Computed values

| Compound | Space group | Theory | Hole eff. mass (directional harmonic avg.) [m_0] |
|---|---|---|---|
| Cd2F6Mg | P-31m | LDA | 1.792 |